Simulation summary

With PBE+U, we obtain for Na3Cr2Co2O8 (space group Pmmn) a magnetic moment per atom of 0.00 μB per atom. With PBEsol, we obtain for tetragonal Eu2CdZn (space group P4/mmm) a magnetic moment per atom of 3.50 μB per atom.